Simulation summary

Calculations on the decomposition of surface-bound CH₃NC(CH₂)NCH₂ to surface-bound CH₃NC(CH₂)NCH and hydrogen adatom on Ru(101̄1) with optB88-vdW//rev-vdW-DF2 (remark: not checked against measurements) yield a reaction energy (each species adsorbed separately) of -0.18 eV.